| Formula | Space group | measured | Theory | B0 [GPa] |
|---|---|---|---|---|
| copper(I) arsenide | Pm-3m, cubic | - | DFT-PBE | 122 |
| β-cobalt monoaluminide | - | bulk modulus 162 GPa (CsCl type) | DFT-PBE | 179 |